Crystal, Symmetry, System, Functional, Remark, Result
Ca4P2O, I4/mmm, electron transport, HSE06+SOC, -, maximum PF/τ at 300 K 2.8 ×10¹⁰ W/(m K² s); maximum PF/τ at 600 K 7.4 ×10¹⁰ W/(m K² s); maximum PF/τ at 900 K 13 ×10¹⁰ W/(m K² s)
ordered RuAs1.5P0.5, Pm, positive charge carriers (holes), r2SCAN+SOC, "The undoped crystal's own electrons and holes change the coefficient by 10 μV/K or more up to 10¹⁸ per cm³ at 600 K and up to 10²⁰ at 900 K, and the second set's often at heavier doping and lower temperature too. Those values hang on the gap, and on giving electrons and holes the same relaxation time. r2SCAN usually makes a gap too narrow. HSE06 gives these bands a gap of 0.84 eV", (S²σ/τ)_max at T = 300 K subject to abs(S) ≥ 100 μV/K 14 ×10¹⁰ W/(m K² s)
GaAl2P3, Cc, holes, HSE06+SOC, -, maximum PF/τ at 300 K 19 ×10¹⁰ W/(m K² s); maximum PF/τ at 600 K 52 ×10¹⁰ W/(m K² s); maximum PF/τ at 900 K 88 ×10¹⁰ W/(m K² s)
Dion–Jacobson RbCa2Nb3O10, -, positive charge carriers (holes), HSE06+SOC, -, maximum PF/τ at 300 K 19 ×10¹⁰ W/(m K² s); maximum PF/τ at 600 K 31 ×10¹⁰ W/(m K² s); maximum PF/τ at 900 K 37 ×10¹⁰ W/(m K² s)
Mg4B6O13, I-43m, holes, HSE06+SOC, "The holes are so heavy that they may hop rather than move in bands, which the calculation assumes", maximum PF/τ at 300 K 24 ×10¹⁰ W/(m K² s); maximum PF/τ at 600 K 25 ×10¹⁰ W/(m K² s); maximum PF/τ at 900 K 25 ×10¹⁰ W/(m K² s)
Ta2FePtSn2, I-42d, electrons, r2SCAN+SOC, "The undoped crystal's own electrons and holes change the coefficient by 10 μV/K or more up to 10¹⁸ per cm³ at 900 K, and the second set's often at heavier doping and lower temperature too. Those values hang on the gap, and on giving electrons and holes the same relaxation time. HSE06 gives these bands a gap of 1.33 eV", maximum PF/τ at 300 K 7.4 ×10¹⁰ W/(m K² s); maximum PF/τ at 600 K 17 ×10¹⁰ W/(m K² s); maximum PF/τ at 900 K 31 ×10¹⁰ W/(m K² s)
SrNiTeO6, P312, positive charge carriers (holes), r2SCAN+U+SOC, "The holes are so heavy that they may hop rather than move in bands, which the calculation assumes", maximum PF/τ at 300 K 12 ×10¹⁰ W/(m K² s); maximum PF/τ at 600 K 17 ×10¹⁰ W/(m K² s); maximum PF/τ at 900 K 17 ×10¹⁰ W/(m K² s)
BaBi2Se4, Cmcm, electron transport, HSE06+SOC, -, maximum PF/τ at 300 K 1.5 ×10¹⁰ W/(m K² s); maximum PF/τ at 600 K 5.7 ×10¹⁰ W/(m K² s); maximum PF/τ at 900 K 11 ×10¹⁰ W/(m K² s)